First-principles data

| Crystal | Space group | Method | Polycrystalline transverse sound velocity [km/s] | Debye temperature from elastic wave velocities [K] |
|---|---|---|---|---|
| TiTaNb2 | No. 47 | HSE06 | 2.070 | 267.4 |